Calculated properties

We ran PBEsol ΔSCF on r2SCAN+rVV10 geometries on a surface Hf atom (bonded to 4 O, and to C and F of the adsorbate; 0.8 Å below the adsorbate-free surface's top heavy atom) beside intact adsorbed hexafluorobutadiene on clean m-HfO2(001) (surface coverage 0.95 nm⁻²) (remark: its lab check passed, but had no case like this; the surface is metastable, as it has a lower form; its calibration, in a metal, may not carry over; at best metastable, as a reacted form is lower; a bond of the surface opens; less sure for a transition metal in a compound) and found that its EB(Hf 4f7/2) (adsorbate-free surface E_vac = 0, calibrated to one experimental line) is 21.67 eV.